Computed values

hybrid DFT (HSE06) predicts that the (100) surface of LaCN2F (space group Cmcm) (5.8 Å film) has a computed smallest direct gap of 4.302 eV.
r2SCAN+SOC gives an I atom occupying a Se lattice site (I_Se) (site 1 of 2) in rhombohedral Y8Ge3TeSe4 (space group R-3m) (1 in every 8 substituted) an electronic DOS in a window of about ±0.4 eV centered on the Fermi energy of 0.279 states/eV per atom.
DFT (PBEsol) gives a neutral Re-on-Al antisite defect (Re_Al) (site 5 of 6) in triclinic Re4Al11 (space group P-1) (supercell of 30 atoms, under rhenium-rich conditions) a ΔEf of 1.41 eV.
hybrid DFT (HSE06) predicts that the (110) surface of PtAgCu2 (space group P4/mmm) (3.9 Å film) (remark: doubtful: it includes the strain energy of another functional's geometry) has a surface energy γ of 1.46 J/m^2.
DFT (r2SCAN) gives trigonal Sc3Zn4Si2 (space group P31m) a unit-cell parameter a of 6.465 Å and a c lattice constant of 4.080 Å.
PET-MAD-S 1.6 (machine-learned potential) gives cubic Cs2ThI6 (space group Fm-3m) an aggregate compressional wave velocity VP of 1.958 km/s, a polycrystalline shear wave velocity of 1.176 km/s and a Debye temperature from elastic constants of 105.3 K.
DFT (PBEsol) gives the (001) surface of cubic V3Zn2N (space group P4132) (8.1 Å thick film) a surface energy γ of 3.02 J/m^2.
HISS predicts that La2BiTe (space group R-3m) has an electronic DOS in a window of about ±0.4 eV centered on the Fermi energy of 0.365 states/eV per atom.
hybrid DFT (HSE06) gives the (10-10) surface of hexagonal Ti2RuAl3 (space group P63/mmc) (13.2 Å thick film) an electronic DOS in a window of about ±0.2 eV centered on the Fermi energy of 0.684 states/eV per atom.
SOGGA gives a Nb atom occupying a Ti lattice site (Nb_Ti) in hexagonal Ti3Ir2In3 (space group P-62m) (1 in every 9 substituted) (remark: doubtful: it includes the strain energy of another functional's geometry) an energy of substitution of 0.80 eV.
DFT (PBEsol) predicts that the (001) surface of CoTeO3 (space group Pnma) (10.5 Å film) (remark: not the ground state) has an ionization potential of 4.53 eV.
DFT (r2SCAN) gives monoclinic PdTe5 (space group P2/m) a unit-cell parameter a of 5.199 Å, a b lattice parameter of 4.159 Å, a c lattice constant of 8.208 Å, a ρ_calc of 6.964 g/cc, a mean nearest-neighbour distance of 2.787 Å and an interaxial angle β in the conventional cell of 90.01 °.